Simulation summary

* Cr(CO)6/NiAl(110) adsorption system with a bare substrate, coverage 1.08 per nm², intact: r2SCAN+rVV10 (remark: at best metastable, as a reacted form is lower in r2SCAN+rVV10) shortest interfacial O-Al bond, adsorbate O to substrate Al 1.97 angstrom, shortest interfacial C-Ni bond, adsorbate C to substrate Ni 1.81 angstrom, largest Δd(Cr-C) on adsorption 0.197 angstrom, largest Δd(C-O) on adsorption 0.100 angstrom